DFT results

At the LDA level, tetragonal Ta₂V₂WCr (P4mm) (remark: doubtful: it includes the strain energy of another functional's geometry) shows an energy of mixing from Ta4WCr and V4WCr in the P4/mmm structure of 23.41 meV/atom.